Computed values

[DFT-PBEsol] Ni2GeSi (Pmm2): heat of formation = -0.39 eV atom⁻¹
[DFT (r2SCAN)] CsGeBrI2 (#25), selenium atom occupying an iodine lattice site (site 1 of 3), 25% Se (remark: doubtful): cell spin magnetic moment = 0.200 μB, maximum site-projected spin moment = 0.060 μB
[DFT (LDA)] Ir2P (Fm-3m), (111) surface, 6.5 Å film: WF = 4.67 eV
[PBE0] YSc4N5 (#12), carbon atom occupying a nitrogen lattice site (next to 6 Sc), 1 in 15 (remark: doubtful): cell spin magnetic moment = 0.250 μB, maximum site-projected spin moment = 0.086 μB